Within r²SCAN, Zn24Cd8Se32Br (R3m, #160) (no spin) is found to have a formation energy from the elements of -0.75 eV atom⁻¹.